Crystal	Symmetry	Case	Theory	Surface formation energy [J m-2]
SbSeS5(011) surface	P1	-	r²SCAN+rVV10	0.14
CaRh6As4(10-11) surface	P-6m2	-	r²SCAN	1.32
α-ZnMoO4(010) surface	-	-	r²SCAN	0.43
Sr2Ca(BO3)2	C2/c	(310) surface	r²SCAN	0.86
Cd4O3S(101) surface	I-42m	-	r²SCAN	0.84
BaMg2F6(100) surface	P4/mmm	-	r²SCAN	0.53
TaNb2VTe8(0001) surface	R3m	-	r²SCAN	0.05
chalcopyrite ZnSnP2	I-42d	(211) surface	r²SCAN	0.85
MnNi6As(101) surface	P4/mmm	-	r²SCAN+rVV10	2.37
CuGeSiP3(100) surface	Cm	-	r²SCAN	0.99
VCrB4	P6/mmm	(10-12) surface	r²SCAN	2.28
Hf4PdC3(01-18) surface	R-3m	-	r²SCAN	1.74